DFT results

We ran RPBE on the complex formed by a calcium vacancy and chlorine at an interstitial site in calcium disilicide (space group R3̄m) (remark: not checked against measurements) and found that its formation energy relative to that of Cl's most stable site (extreme Ca-rich limit, where a native defect costs no energy) is 2.23 eV, its formation energy relative to that of Cl's most stable site (extreme Si-rich limit, where a native defect costs no energy) is 0.00 eV and its formation energy relative to that of Cl's most stable site (chemical potentials midway between their two extremes) is 0.54 eV.